Crystal  Symmetry  System  Method  Work function Φ [eV]
SrLaTeSe  R3m  (11-20) surface, 4.4 Å film  PBEsol  2.5
cubic TaCoCuAl  F-43m  (1 1 0) facet, 8.4 Å thick  optB86b-vdW  4.8
YScAuAg  -  (110)-oriented film, thickness of about 10 Å, with substitution of the outermost Ag by Mg  HSE06  3.8
Zr3IrNi2Zn3  P-62m  (10-10) surface, 6.1 Å film  r2SCAN  3.7
Ni3GeTe2  P63/mmc  sheet, 2 layers  HSE06+D3(BJ)  4.5
NiCuTe  -  (001)-oriented film, slab thickness of about 12 Å, surface indexed in the ordered cell  LDA  4.3
monoclinic Ca<sub>3</sub>Zn<sub>2</sub>Ge<sub>4</sub>  C2/m  (0 1 0) facet, 8.4 Å thick  r2SCAN  3.4
hexagonal Sc<sub>2</sub>TiB<sub>6</sub>  P6/mmm  (10-10) facet, 18.5 Å thick  r2SCAN+D3(BJ)-ATM  3.6
rock salt americium monophosphide  -  (1 1 0) facet, 6.0 Å thick  PBEsol+D4  3.3
monoclinic Sn<sub>5</sub>Se<sub>6</sub>  C2/m  (0 1 0) facet, 18.4 Å thick  TM  4.6
hexagonal IrCo  P-6m2  (11-20) facet, 7.9 Å thick  r2SCAN+rVV10  4.7
hexagonal BaAuGe  P-6m2  (11-20) facet, 11.1 Å thick  PBEsol  3.3
MoPt4  I4/m  (100) surface, 9.3 Å film  HSE06  5.3
cubic LaYRuCu  F-43m  (1 1 0) facet, 12.2 Å thick  PBEsol  3.1
tetragonal CaMg<sub>4</sub>La<sub>5</sub>  P4/mmm  (1 1 0) facet, 5.6 Å thick  r2SCAN  3.3
ZrSb  Cmcm  (010) surface, 10.4 Å film  r2SCAN  4.5